Relaxed structures from a DFT study of Cu on Ga's site next to a vacancy of As in GaAs (F-43m)

They can include metastable forms, forms that only their symmetry keeps from distorting, and reference structures, such as a clean host or a free molecule. Many lattices were held, and may come from another functional. Learned potentials proposed many of the starting structures, and made any amorphous part.

A supercell with the defect (107 As, 1 Cu and 107 Ga atoms, charge -1), relaxed in r2SCAN:
215
Lattice="0 0 -17.0037 17.0042 0 0 0 -17.0043 0" pbc="T T T"
Ga 2.786 -14.21 -16.991
Ga 8.509 -14.171 -16.999
Ga 14.168 -8.506 -16.997
Ga 11.325 -5.679 -17
Ga 0.006 -5.647 -16.954
Ga 14.149 -2.866 -16.971
Ga 8.498 -2.844 -16.994
Ga 5.684 -0.052 -16.943
Cu 3.018 -3.034 -16.804
As 1.372 -15.776 -15.751
As 7.095 -15.578 -15.585
As 12.757 -15.597 -15.591
As 4.231 -12.777 -15.595
As 9.923 -12.751 -15.587
As 15.597 -12.773 -15.597
As 1.416 -9.917 -15.588
As 7.072 -9.924 -15.588
As 12.754 -9.929 -15.586
As 4.244 -7.065 -15.591
As 9.908 -7.093 -15.584
As 15.575 -7.093 -15.583
As 7.069 -4.25 -15.588
As 12.725 -4.271 -15.568
As 1.419 -4.207 -15.631
As 15.617 -1.451 -15.631
As 4.206 -1.436 -15.639
As 9.917 -1.418 -15.584
Ga 0.018 -14.279 -14.272
Ga 5.662 -14.177 -14.168
Ga 11.342 -14.176 -14.173
Ga 14.18 -11.35 -14.174
Ga 2.825 -11.348 -14.176
Ga 8.497 -11.335 -14.173
Ga 5.649 -8.489 -14.182
Ga 11.334 -8.507 -14.17
Ga 17.002 -8.499 -14.167
Ga 8.485 -5.662 -14.176
Ga 14.167 -5.677 -14.161
Ga 2.782 -5.632 -14.206
Ga 0.006 -2.883 -14.191
Ga 5.634 -2.791 -14.205
Ga 11.326 -2.838 -14.16
Ga 2.858 -0.021 -14.222
Ga 8.5 -0.002 -14.165
Ga 14.205 -0.018 -14.211
As 4.235 -15.587 -12.762
As 9.924 -15.589 -12.753
As 15.599 -15.606 -12.773
As 1.403 -12.806 -12.805
As 7.082 -12.753 -12.756
As 12.757 -12.758 -12.754
As 4.243 -9.921 -12.758
As 9.916 -9.921 -12.753
As 15.588 -9.926 -12.753
As 1.418 -7.084 -12.754
As 7.075 -7.084 -12.754
As 4.243 -4.247 -12.773
As 1.418 -1.425 -12.783
As 7.083 -1.421 -12.754
As 12.768 -1.421 -12.767
As 12.748 -7.092 -12.746
As 9.908 -4.254 -12.745
As 15.575 -4.255 -12.745
Ga 14.184 -14.181 -11.351
Ga 0.003 -11.362 -11.359
Ga 2.828 -2.835 -11.357
Ga 0.016 -0.022 -11.355
Ga 5.659 -0.002 -11.352
Ga 2.832 -14.171 -11.347
Ga 8.502 -14.171 -11.341
Ga 5.664 -11.332 -11.342
Ga 11.337 -11.338 -11.339
Ga 2.826 -8.501 -11.337
Ga 8.496 -8.498 -11.34
Ga 14.172 -8.506 -11.332
Ga 5.649 -5.656 -11.349
Ga 11.334 -5.668 -11.331
Ga 17.002 -5.671 -11.339
Ga 8.494 -2.831 -11.329
Ga 14.168 -2.841 -11.332
Ga 11.349 -0.003 -11.345
As 1.415 -15.59 -9.925
As 7.079 -15.588 -9.927
As 12.762 -15.589 -9.923
As 4.246 -12.75 -9.924
As 9.919 -12.754 -9.921
As 15.59 -12.759 -9.922
As 1.409 -9.92 -9.918
As 7.082 -9.917 -9.921
As 12.752 -9.921 -9.917
As 4.243 -7.08 -9.917
As 9.916 -7.085 -9.917
As 15.588 -7.085 -9.912
As 7.072 -4.25 -9.914
As 12.754 -4.252 -9.91
As 1.416 -4.25 -9.921
As 4.245 -1.418 -9.925
As 9.929 -1.419 -9.919
As 15.59 -1.418 -9.921
Ga 8.503 -17 -8.514
Ga 0.002 -14.18 -8.504
Ga 5.668 -14.166 -8.511
Ga 11.342 -14.171 -8.509
Ga 2.834 -11.331 -8.507
Ga 8.502 -11.333 -8.505
Ga 14.175 -11.335 -8.504
Ga 0.003 -8.479 -8.476
Ga 5.664 -8.496 -8.506
Ga 11.337 -8.499 -8.5
Ga 2.825 -5.663 -8.49
Ga 8.497 -5.665 -8.503
Ga 14.18 -5.664 -8.488
Ga 0.001 -2.835 -8.502
Ga 5.649 -2.834 -8.495
Ga 11.348 -2.833 -8.491
Ga 2.831 -0.004 -8.509
Ga 14.176 -0.005 -8.501
As 4.252 -15.588 -7.091
As 9.918 -15.586 -7.093
As 15.588 -15.588 -7.08
As 1.413 -12.75 -7.088
As 7.083 -12.75 -7.088
As 12.755 -12.751 -7.088
As 4.246 -9.914 -7.088
As 9.919 -9.917 -7.085
As 15.59 -9.917 -7.08
As 7.082 -7.082 -7.085
As 12.756 -7.084 -7.081
As 9.923 -4.251 -7.087
As 4.231 -4.243 -7.061
As 15.596 -4.241 -7.065
As 1.417 -1.417 -7.083
As 7.089 -1.421 -7.09
As 12.768 -1.417 -7.07
As 1.402 -7.033 -7.032
Ga 5.686 -16.991 -5.681
Ga 2.848 -14.154 -5.684
Ga 8.508 -14.163 -5.675
Ga 14.166 -14.171 -5.667
Ga 0.002 -11.334 -5.658
Ga 5.668 -11.327 -5.672
Ga 11.342 -11.329 -5.667
Ga 2.832 -8.491 -5.667
Ga 8.502 -8.497 -5.667
Ga 14.184 -8.487 -5.658
Ga 5.662 -5.67 -5.662
Ga 11.342 -5.665 -5.662
Ga 8.509 -2.838 -5.668
Ga 11.332 0 -5.674
Ga 16.98 -0.033 -5.664
Ga 0.017 -5.566 -5.559
Ga 2.786 -2.847 -5.628
Ga 14.196 -2.829 -5.63
As 1.39 -15.574 -4.265
As 7.097 -15.586 -4.252
As 12.733 -15.577 -4.261
As 15.588 -12.759 -4.25
As 4.252 -12.748 -4.251
As 9.919 -12.745 -4.252
As 7.079 -9.911 -4.25
As 4.235 -7.076 -4.252
As 7.095 -4.253 -4.261
As 4.292 -1.461 -4.257
As 9.921 -1.418 -4.252
As 1.415 -9.913 -4.248
As 12.762 -9.915 -4.249
As 9.924 -7.085 -4.25
As 15.599 -7.066 -4.232
As 12.756 -4.247 -4.242
As 15.614 -1.419 -4.185
As 1.372 -4.087 -4.062
Ga 3.065 -16.798 -3.041
Ga 14.153 -16.982 -2.856
Ga 5.686 -14.157 -2.847
Ga 11.332 -14.164 -2.834
Ga 16.98 -14.174 -2.801
Ga 2.831 -11.329 -2.831
Ga 8.503 -11.325 -2.838
Ga 14.176 -11.337 -2.83
Ga 0.016 -8.483 -2.812
Ga 5.659 -8.486 -2.832
Ga 11.349 -8.493 -2.831
Ga 8.5 -5.673 -2.832
Ga 2.858 -5.616 -2.813
Ga 14.204 -5.627 -2.816
Ga 5.684 -2.894 -2.782
Ga 11.338 -2.83 -2.823
Ga 8.506 -0.009 -2.825
Ga 0.084 -2.477 -2.442
As 15.614 -15.653 -1.416
As 4.292 -15.581 -1.373
As 9.921 -15.586 -1.417
As 1.417 -12.755 -1.418
As 12.768 -12.768 -1.417
As 7.089 -12.748 -1.413
As 4.245 -9.913 -1.416
As 9.929 -9.92 -1.415
As 15.59 -9.917 -1.416
As 1.418 -7.055 -1.409
As 7.083 -7.084 -1.413
As 12.767 -7.071 -1.413
As 9.917 -4.254 -1.416
As 4.206 -4.199 -1.397
As 15.617 -4.207 -1.383
As 7.092 -1.421 -1.414
As 12.76 -1.419 -1.415
Ga 0.084 -0.392 -0.358
Ga 14.196 -14.208 -0.005
Ga 0.001 -11.336 0.001
Ga 5.649 -11.343 -0.001
Ga 11.348 -11.347 -0.002
Ga 2.828 -8.481 0.001
Ga 8.494 -8.509 -0.003
Ga 5.634 -5.633 -0.043
Ga 11.338 -0.011 -0.004
